Computed values

BiSbSe2Te, sheet, two layers, parallel, Se over Te; HSEsol (remark: doubtful); ionization energy 5.6 eV
Bi₂SeTe₂, isolated sheet, two layers, parallel, Te over Se; vdW-DF-cx; ionization energy 5.1 eV
ScSbSe2Te, sheet, two layers, parallel, Te over a deeper Se; LDA (remark: doubtful); ionization energy 4.1 eV
BiSbSe3, sheet; HSE06+D3(BJ) (remark: doubtful); ionization energy 6.0 eV
WSeTe, isolated sheet, two layers, turned 180°, Se over Te; PBE+D3(BJ) (remark: doubtful); ionization energy 4.0 eV
Bi2Se2Te, sheet, two layers, parallel, Se over Bi; HSE06@PBE; ionization energy 5.8 eV
Ga₂SeS, isolated sheet, two layers, parallel, S over Se; PBEsol+D3 (remark: doubtful); ionization energy 5.5 eV
ZrSSe, isolated sheet, two layers, turned 180°, Se over Zr; PBE (remark: doubtful); ionization energy 5.8 eV
WS₂, isolated sheet, two layers, parallel, S over W; RPBE (remark: doubtful); ionization energy 5.3 eV
BSb, isolated sheet, two layers, parallel, Sb over B; SCAN (remark: doubtful); ionization energy 4.7 eV
Hf₂N₂IBr, isolated sheet, two layers, turned 180°, I over Hf; HSE06@PBE (remark: doubtful); ionization energy 5.8 eV
WSSe, isolated sheet; HSE06@PBE (remark: doubtful); ionization energy 5.3 eV